First-principles data

According to LC-ωPBE-D3(BJ)/SMD//B3LYP-D4, the aqueous-phase oxidation of the Si-H bond of an edge Si(OH)-H unit of a Si₁₀ cage cut from crystalline silicon and terminated with H, as on Si(100), by HF-containing H2O2 (3 further explicit waters, etchant at 1 mol/L, its parts already together, multistep oxidation) (remark: this method missed its lab check) has a Gibbs free energy barrier at 25 °C (largest rise from the reactants or any preceding minimum) of 115.4 kJ/mol and a log10(k_Eyring/s⁻¹) per bond at 25 °C with 1 mol/L pre-associated etchant of -7.4. According to r2SCAN-D4/SMD//B3LYP-D4, Zr-O bond breaking by acid hydrolysis (H3O⁺, aqueous) in the Zr(OH)3-OZr(OH)3 cluster model of ZrO2 (2 further explicit waters, etchant at 1 mol/L, hydrolysis) (remark: this method missed its lab check; the metal has fewer neighbors than in many solids, so may react far more easily than its film; the metal may hold too few waters; ωB97M-V's barriers on metals are below measured ones; forms with a further bridge, which can be much lower, were left out) has a Gibbs free energy barrier at 25 °C (largest rise from the reactants or any preceding minimum) of 42.7 kJ/mol and a base-10 logarithm of the per-bond Eyring rate in s⁻¹ at 25 °C and an etchant concentration of 1 mol L⁻¹ of 5.3. According to PBE0-D3(BJ)/SMD//B3LYP-D4, the aqueous cleavage of the Si-O bond of Si(OSiH3)2(OH)-OH (a cluster model of SiO2) by two HF (3 further explicit waters, etchant at 1 mol/L, its parts already together, associative path) (remark: this method missed its lab check) has a Gibbs free energy barrier at 25 °C (largest rise from the reactants or any preceding minimum) of 65.2 kJ/mol and a log10(k_Eyring/s⁻¹) per bond at 25 °C with 1 mol/L pre-associated etchant of 1.4. According to LC-ωPBE-D3(BJ)/SMD//B3LYP-D4, the aqueous reaction of H3PO4 with Si(OH)3–NHSiH3 (a molecular model of silicon nitride) to cleave the Si–N linkage (no further explicit waters, etchant at 1 mol/L, associative path) (remark: this method missed its lab check; ωB97M-V's Si-N barriers are far below those from measured etch rates) has a Gibbs free energy barrier at 25 °C (largest rise from the reactants or any preceding minimum) of 28.6 kJ/mol and a base-10 logarithm of the per-bond Eyring rate in s⁻¹ at 25 °C and an etchant concentration of 1 mol L⁻¹ of 7.8.